First-principles data

* C(110):H diamond, neutral S atom on C's site, surface supercell of 1.07 nm²: r2SCAN+rVV10 (remark: a carrier lies partly on the slab's underside; the dopant has lost some of that site's bonds; the reference's carrier lies at the surface, so it depends on that one's depth) Bader charge of the S atom (in the second atomic layer) 0.52 e